[r2SCAN+rVV10] monoclinic Bi2In4S9 (space group P2_1/m), (100) surface plane, terminated by BiS3 over BiIn, from the bulk band edges: CBM depth below vacuum = 4.8 eV